[r2SCAN meta-GGA] BaNiCuSi [P-6m2]: single-crystal elastic constant C11 = 160 GPa, single-crystal elastic constant C12 = 58.2 GPa, single-crystal elastic constant C13 = 28.1 GPa, single-crystal elastic constant C33 = 119 GPa, single-crystal elastic constant C44 = 12.1 GPa